Calculated properties

According to DFT (r2SCAN), WNi6Sb (space group No. 25) has a unscreened plasma energy of free electrons of 3.30 eV, a least unscreened plasma energy over polarisations of 2.77 eV, a lowest plasmon of 16.66 eV, a sunlight absorbed by an opaque piece of 39 %, a daylight through a 10 nm film of 14 % and a width of hyperbolic range of 0.00 eV.

According to DFT (r2SCAN), Ti3S (space group No. 63) (remark: metallic, and in good metals electrons carry most of the heat) has a bulk over shear modulus of 1.86, a longitudinal sound speed of 7.24 km/s, a transverse sound speed of 4.05 km/s, a mean sound speed of 4.51 km/s, a Debye temperature of 544 K and a minimum lattice thermal conductivity of 1.4 W/(m K).

At the r2SCAN+rVV10 level, C10H12N6O2 (space group No. 14) shows a distance to the next valence band of 0.00 eV.

According to r2SCAN+U, CsKNpF6 (space group No. 163) has a field gradient Vzz (Cs) of 1.86 ×10²¹ V/m², a field gradient's asymmetry (Cs) of 0.00, a quadrupole coupling size (Cs) of 0.154 MHz, a highest NQR line (Cs) of 0.033 MHz, a field gradient Vzz (K) of 1.55 ×10²¹ V/m² and a field gradient's asymmetry (K) of 0.00.

At the r2SCAN+rVV10 level, Y4OsBr4 (space group No. 15) shows a bulk over shear modulus of 1.98, a longitudinal sound speed of 3.53 km/s, a transverse sound speed of 1.94 km/s, a mean sound speed of 2.16 km/s, a Debye temperature of 211 K and a minimum lattice thermal conductivity of 0.44 W/(m K).

According to DFT (r2SCAN), Sc4Ir2PdGa (space group R-3m) has an electrons per atom (filled shells, Ga 4s) of 1.3, a band centre from the Fermi level (filled shells, Ga 4s) of -6.87 eV, an electrons per atom (filled shells, Ga 4p) of 2.6 and a band centre from the Fermi level (filled shells, Ga 4p) of -2.77 eV.

At the DFT (r2SCAN) level, VNiPd2 (space group No. 139) (remark: metallic, and in good metals electrons carry most of the heat) shows a bulk over shear modulus of 2.13, a longitudinal sound speed of 5.60 km/s, a transverse sound speed of 3.01 km/s, a mean sound speed of 3.36 km/s, a Debye temperature of 422 K and a minimum lattice thermal conductivity of 1.2 W/(m K).

According to DFT (r2SCAN), ordered LaGa0.5Al1.5 (space group No. 25) has a shear modulus of 51.5 GPa, a Young's modulus of 123 GPa, a Poisson ratio of 0.19, a density of 4.70 g/cm³, a hydrostatic bulk modulus of 64.0 GPa and a universal anisotropy index of 0.25.

According to r2SCAN shifted to the HSE06 gap, Ca2N2Se (space group No. 2) has a refractive index at long wavelengths of 2.41, an electronic permittivity of 5.82, a refractive index at 589 nm of 3.33, a birefringence at long wavelengths of 0.461, a birefringence at 589 nm of 1.585 and an onset of direct absorption at 1 per μm of 1.84 eV.

At the r2SCAN+rVV10 shifted to the HSE06 gap level, RbZnIn2Br5 (space group No. 140) shows a calculated onset above band gap of 0.02 eV, an onset of direct absorption at 10 per μm of 3.57 eV, a direct absorption at 589 nm of 0.00 per μm and an efficiency of an ideal solar cell 0.5 μm thick by direct absorption of 7.5 %.

According to DFT (r2SCAN), Hf3Ti3CoTe2 (space group P-62m) has a plasma frequency of 3.03 eV, a rms Fermi velocity of 3.26 ×10⁵ m/s, a resistivity times mean free path of 17.6 ×10⁻¹⁶ Ω m², a lowest plasma frequency of 1.34 eV, a highest plasma frequency of 4.89 eV and a resistivity times mean free path along best axis of 6.78 ×10⁻¹⁶ Ω m².

At the DFT (r2SCAN) level, YHfNi2As2 (space group P63/mmc) shows an absorption of a small sphere in water (400 to 700 nm) of 12 μm²/μm³ and an absorption of a small sphere in water (700 to 1350 nm) of 5.9 μm²/μm³.